crystal & system & functional & formed H-Ge bond length in the final state (FS) [angstrom] \\
\hline
otherwise clean Ge(001)-2×1 & reaction AsHC(CH3)3* → AsH* + H* + CH2C(CH3)2(g) (β-hydride elimination; the group's β H atom goes to a surface Ge atom that is two bonds from its site) at the two atoms of one dimer (Ge-AsHC(CH3)3 and Ge-H), 2.56 nm² cell & r²SCAN+rVV10 & 1.55 \\